DFT results

BaCuO2 (Cmcm) was studied in HSE, where its largest atomic moment equals 0.64 μB, its magnetisation equals 0.00 T and its lead of parallel spins over the best other order equals -2 meV per magnetic atom.
BaCdAu2(CN)6 (P1) (gap: HSE06, wavelength: 589, thickness: 500) was studied in r2SCAN with independent particles and HSE06's gap, where absorption reaches 1 per μm (remark: by direct transitions alone, 1.16 eV above the indirect gap), where its photon energy at which absorption reaches 1 per μm equals 3.36 eV.
LaMgNi4B4 (C2) was studied in r²SCAN, where its density equals 6.05 g/cm³, its energy above competing phases equals 97 meV/atom, its cohesive energy equals 5.26 eV/atom and its states at Fermi level equals 0.35 per eV per atom.
Within r²SCAN, Cd3MnSe4 (I-42m) is found to have a density of 5.27 g/cm³, an energy above competing phases of 6 meV/atom and a cohesive energy of 2.87 eV/atom.
Within HSEsol, BaMg2Sb2 (I4/mmm) is found to have a calculated least direct gap of 1.06 eV, a density of 4.77 g/cm³ and an energy above competing phases of 40 meV/atom. As measured, BaMg2Sb2 (Al2CaSi2 type, P-3m1) has a density of 4.47 g/cm³ (X-ray density).
GdTi3Bi4 (Fmmm) was studied in r²SCAN, where its density equals 9.92 g/cm³, its energy above competing phases equals -37 meV/atom, its cohesive energy equals 3.88 eV/atom and its states at Fermi level equals 0.39 per eV per atom.
Within r2SCAN+rVV10, Pt3GeBi5 (P31m) is found to have a density of 12.73 g/cm³, an energy above competing phases of 69 meV/atom, a cohesive energy of 4.13 eV/atom and a states at Fermi level of 0.398 per eV per atom.
Cs3SbS3 (P213) was studied in r2SCAN+rVV10, where its net magnetic moment equals 0.0 μB per atom.
Within HSE, Li4GeO3(O2) (C2/m) is found to have a calculated least direct gap of 4.35 eV.
Within r2SCAN+rVV10, CaSn2Cl6 (Amm2) is found to have a volume of 25 Å³ per atom.
Within r²SCAN, NiZr2S4 (Cm) is found to have a volume of 19 Å³ per atom.
MnZn (I4122) was studied in r²SCAN, where its calculated band gap equals 0.0 eV.
half-Heusler HfCoBi was studied in r²SCAN, where its density equals 12.74 g/cm³, its energy above competing phases equals -47 meV/atom and its cohesive energy equals 4.78 eV/atom.
FrGdV2O7 (R3m) was studied in r²SCAN (remark: the magnetic order is undecided), where its largest atomic moment equals 6.85 μB, its magnetisation equals 0.36 T and its lead of parallel spins over the best other order equals 0.0 meV per magnetic atom.
Ca2SnO4 (Pbam) was studied in GGA-PBE, where its formation energy equals -2.5 eV per atom.
Within r2SCANh, Cu2MgSiS4 (Pmn21) is found to have a formation energy of -0.9 eV per atom.
Within r2SCAN+U, Ac2FeAlO6 (Fm-3m) is found to have a mean linear thermal expansion at 300 K in the full quasi-harmonic approximation by r2SCAN+U of 12.3 10⁻⁶/K and a share of the positive part of the expansion at 300 K that modes with a negative Grüneisen parameter cancel, by r2SCAN+U of 0.0 %.
MoAlSi (P3112) was studied in r²SCAN, where its net magnetic moment equals 0.0 μB per atom.
Within r²SCAN, Ba2GdPaO6 (Fm-3m) is found to have a calculated band gap of 3.6 eV.
Ti2NiBe3 (R-3m) was studied in r²SCAN, where its density equals 4.44 g/cm³, its cohesive energy equals 4.55 eV/atom and its states at Fermi level equals 0.82 per eV per atom.
Within r²SCAN, YSc2Hf6 (C2/m) (nonmagnetic calculation) is found to have a formation energy of 0.1 eV per atom.
RbCoGe2O6 (C2/c) was studied in r2SCAN+rVV10, where its formation energy equals -1.7 eV per atom.
BeHfO3 (R-3c) was studied in HSE, where its volume equals 10 Å³ per atom.
Within r²SCAN, olivine-type LiScSiO4 is found to have a density of 3.20 g/cm³, an energy above competing phases of -14 meV/atom and a cohesive energy of 6.32 eV/atom.